At the r²SCAN level, the Al–Sr complex (Al_Zr–Sr_Zr) in m-ZrO2 (remark: the host may rearrange around Al_Zr–Sr_Zr(-1)) shows a transition level above valence band (-1/-3) of 1.21 eV. At the r²SCAN+rVV10 level, the (011) surface of UH12C8O6 (P-1) (ending in H over C and 2 H) shows a tensile surface stress averaged over directions of 0.0 N/m. According to r²SCAN, Sr2Hf3O8(100) surface (C2/m, #12) (outermost layer Sr, subsurface 4 O) has a surface energy of 0.83 J/m2. At the r²SCAN+rVV10 level, the (001) surface of BaS3 (P21212) (ending in S over S and BaS, from the bulk band edges) shows an electron affinity of 4.47 eV. According to DD-RSH-CAM, Th-site Y (Y_Th) in Rb2ThF6 (P-62m, #189) (remark: further charges may be stable) has a transition level above valence band (0/-1) of 4.26 eV and a transition level below conduction band (0/-1) of 8.40 eV. According to DD-RSH-CAM, Sn on In's site in In3GaO6 (Ia-3) (remark: further charges may be stable) has a transition level above valence band (+1/0) of 3.80 eV and a transition level below conduction band (+1/0) of 0.02 eV. According to r²SCAN with HSE06 band edges, a H interstitial defect (H_i) in Ba3(AsO4)2 (R-3m, #166) has a zero phonon line (hole capture at charge -1) of 3.81 eV, a relaxation energy (hole capture at charge -1) of 1.53 eV, a mean phonon energy (hole capture at charge -1) of 51 meV, a lower bound on the Huang Rhys factor (hole capture at charge -1) of 29.8, a classical barrier to nonradiative capture (hole capture at charge -1) of 0.85 eV and an emission peak if radiative (hole capture at charge -1) of 2.28 eV. According to r²SCAN with HSE06 band edges, As-site C (C_As) in BeSnAsP (I2_12_12_1, #24) (in the growth that favours it most) has a formation energy with Fermi level in mid gap of 2.12 eV. At the r²SCAN level, a single aluminum impurity atom in SrIn4 (I4/mmm, #139) (remark: it replaces In; with a chemical potential of -0.09 eV for the replaced atom) shows a heat of solution from its element of 0.16 eV. At the r²SCAN level, a neutral Mo vacancy in MoPt (Pmma) (Mo-rich) shows a formation energy of 1.75 eV. At the r²SCAN on a learned potential's paths level, Cd migration by the interstitial mechanism in CdSiP2 (I-42d) (charge: 2, path: the easiest) shows a migration barrier of 0.17 eV. According to r²SCAN, YbAuIn(0001) surface (P-62m, #189) (outermost layer Au2In3, subsurface Yb3Au) has a work function of 4.17 eV. At the r²SCAN+rVV10 level, Ba4RhCu (P2/m, #10) shows a nearest neighbours (Ba–Rh) of 3.00 Å and a nearest neighbours (Ba–Cu) of 3.17 Å. According to HSE, Cr_i diffusion in 3C-SiC (F-43m, #216) (1+ charge state, unpaired electrons: 5) has a migration barrier (in all three dimensions) of 2.90 eV. According to r²SCAN+rVV10, GeBSe4 (I4_1/a, #88) has an exfoliation energy of 18.2 meV/Å², an exfoliation energy of 71 meV/atom, a layer states at Fermi level of 0.45 per eV per atom, a layer work function of 5.16 eV and a layer thickness between outermost nuclei of 2.81 Å. At the r²SCAN+rVV10 with HSE06 band edges level, InSe3 (P1) shows a n type limit below conduction band of 0.46 eV.